r²SCAN+rVV10 run on InAs(110), clean surface, band of the antisymmetric Hf-Cl stretch of Cl bonded to Hf (one mode per cell) at the reacting site after the step HfCl4 → HfCl3* + Cl*, in-plane cell area of 1.6 nm² (remark: the product may have lower forms) finished: mean bond length ⟨r⟩ of the stretching bonds = 2.332 Å